First-principles data

Ti3AlN (Pm-3m), +2.4% uniaxial strain along [001] / PBEsol+DMFT / largest lasting moment of a d shell in the paramagnet: 0.208 μB / largest instantaneous moment of a d shell: 1.615 μB / mass enhancement of the quasiparticles: 1.268
chromium(II) diphosphate (Cr2P2O7) (No. 14) / PBEsol+DMFT / largest lasting moment of a d shell in the paramagnet: 3.919 μB / largest instantaneous moment of a d shell: 3.960 μB
SrCaCo4C4 (I422) / PBEsol+DMFT / largest lasting moment of a d shell in the paramagnet: 0.114 μB / largest instantaneous moment of a d shell: 1.367 μB / mass enhancement of the quasiparticles: 1.196
YCr2Si2 (I4/mmm), +2% biaxial strain in the (001) plane, other dimensions held / PBEsol+DMFT / largest lasting moment of a d shell in the paramagnet: 1.857 μB / largest instantaneous moment of a d shell: 2.675 μB / mass enhancement of the quasiparticles: 3.717
full-Heusler FeCo2Ga / PBEsol+DMFT / largest lasting moment of a d shell in the paramagnet: 2.600 μB / largest instantaneous moment of a d shell: 2.801 μB
Cr2Ga2S5 (P63/mmc) / PBEsol+DMFT / largest lasting moment of a d shell in the paramagnet: 3.887 μB / largest instantaneous moment of a d shell: 4.025 μB
intermetallic Ru2IrCo3Ni2 (No. 47), (001) in-plane biaxial strain of -1.5% / PBEsol+DMFT / largest lasting moment of a d shell in the paramagnet: 0.794 μB / largest instantaneous moment of a d shell: 1.627 μB / mass enhancement of the quasiparticles: 1.816
TaV2N3 (tantalum vanadium nitride) (No. 155) / PBEsol+DMFT / largest lasting moment of a d shell in the paramagnet: 0.000 μB / largest instantaneous moment of a d shell: 1.666 μB / mass enhancement of the quasiparticles: 1.201